A sheet of SnInS2Br (space group P21/m) (1 layer) was studied in DFT-LDA (remark: doubtful: it includes the strain energy of another functional's geometry), where its formation energy per atom equals -0.63 eV/atom.
the (11-20) intermetallic Li2BaSrBi2 surface (space group P-3m1) (4.9 Å thick film) was studied in HSE12s, where its conduction band minimum below the vacuum level equals 2.38 eV.
A neutral missing Zr atom in a sheet of BrClZr (36-atom host supercell) was studied in DFT (PBEsol) (remark: doubtful: the run may have ended in a false, metastable or unconverged electronic or spin state), where its WF equals 4.50 eV.
Within DFT-LDA, chalcopyrite zinc silicon phosphide is found to have an atomic volume of 18.5 Å3/atom.
Within OFR2, the neutral Si self-interstitial in Zr3TiWSi3 (zirconium titanium tungsten silicide) (space group P-6c2) (32-atom host supercell) is found to have a density of states within about 0.4 eV of the Fermi energy of 0.513 states/eV per atom.
The (100) surface of InGa2Al3P6 (space group C2) (17.6 Å film) was studied in N12-SX, where its calculated electronic band gap equals 1.92 eV.
Within DFT (PBEsol), a neutral missing Co atom (site 1 of 6) in Co6NiGe4 (cobalt nickel germanide) (space group P3m1) (relative to the pure elements, supercell of 33 atoms) is found to have a defect formation energy of 0.96 eV.
Within DFT (PBEsol), a neutral W-on-Mo antisite defect in intermetallic TaW5Mo2 (space group Pbam) (32-atom host supercell) is found to have a density of states within about 0.4 eV of the Fermi energy of 0.459 states/eV per atom.